[the Wannier-Mott model (on r2SCAN's masses and permittivity)] MgAl2Te4 in I-4, no. 82 (remark: by the Wannier-Mott model): calculated exciton binding energy included in the optical gap = 0.10 eV
[the Wannier-Mott model (on r2SCAN's masses and permittivity)] AgZnInTe3 in Cm, no. 8 (remark: by the Wannier-Mott model): calculated exciton binding energy included in the optical gap = 0.01 eV
[the Wannier-Mott model (on r2SCAN's masses and permittivity)] SrLa2Te4 in I-42d, no. 122 (remark: by the Wannier-Mott model): calculated exciton binding energy included in the optical gap = 0.04 eV
[the Wannier-Mott model (on r2SCAN's masses and permittivity)] AgAlGeSe4 in I-4, no. 82 (remark: by the Wannier-Mott model): calculated exciton binding energy included in the optical gap = 0.04 eV
[the Wannier-Mott model (on r2SCAN's masses and permittivity)] MgIn2C2 in P-3m1, no. 164 (remark: by the Wannier-Mott model): calculated exciton binding energy included in the optical gap = 0.00 eV
[the Wannier-Mott model (on r2SCAN's masses and permittivity)] RbGeICl2 in Cm, no. 8 (remark: by the Wannier-Mott model): calculated exciton binding energy included in the optical gap = 0.06 eV
[G0W0 with the Bethe-Salpeter equation (from r2SCAN)] La3Al5O12 in Ia-3d, no. 230: calculated exciton binding energy included in the optical gap = 0.68 eV
[the Wannier-Mott model (on r2SCAN's masses and permittivity)] SnGeO4 in Cmmm, no. 65 (remark: by the Wannier-Mott model): calculated exciton binding energy included in the optical gap = 0.15 eV
[the Wannier-Mott model (on r2SCAN's masses and permittivity)] chalcopyrite LiInSe2 (remark: by the Wannier-Mott model): calculated exciton binding energy included in the optical gap = 0.08 eV
[the Wannier-Mott model (on r2SCAN's masses and permittivity)] InGeSe3 in P-31m, no. 162 (remark: by the Wannier-Mott model): calculated exciton binding energy included in the optical gap = 0.03 eV
[the Wannier-Mott model (on r2SCAN's masses and permittivity)] CdBeO2 in I-42d (remark: by the Wannier-Mott model): calculated exciton binding energy included in the optical gap = 0.18 eV
[the Wannier-Mott model (on r2SCAN's masses and permittivity)] CaAlSiH in P3m1, no. 156 (remark: by the Wannier-Mott model): calculated exciton binding energy included in the optical gap = 0.02 eV
[the Wannier-Mott model (on r2SCAN's masses and permittivity)] LiBC in P63/mmc (remark: by the Wannier-Mott model): calculated exciton binding energy included in the optical gap = 0.01 eV